With PET-OMAD-S (machine-learned potential), we obtain for AlTe (space group No. 225) (-1.5% axial strain in the [001] direction) a lowest optical phonon at the zone centre (negative if imaginary) of 150.3 cm⁻¹.